## Si6TaVZr (space group P2, monoclinic)
PBEsol results
calculated bandgap energy: 0.00 eV

## AlSb3Ti2 (space group P-4m2, tetragonal)
r²SCAN results
calculated bandgap energy: 0.00 eV